Calculations on the gas-phase oxidative addition Rh(hfac)(CO) + N2H4 → Rh(hfac)(NH2)2(CO) (hfac: hexafluoroacetylacetonate) with transition-state theory with Eckart tunneling on PW6B95-D3(BJ)//ωB97X-D3(BJ) (remark: the same calculation in ωB97M-V missed its lab check on rates; spin-contaminated; may be far slower at low pressure; the pair may be trapped as a complex) yield a log10 of the high-pressure-limit rate constant (cm³ molecule⁻¹ s⁻¹) at 100 °C of -18.5, a log10 of the high-pressure-limit rate constant (cm³ molecule⁻¹ s⁻¹) at 200 °C of -17.7, a log10 of the high-pressure-limit rate constant (cm³ molecule⁻¹ s⁻¹) at 300 °C of -17.1 and a log10 of the high-pressure-limit rate constant (cm³ molecule⁻¹ s⁻¹) at 400 °C of -16.7.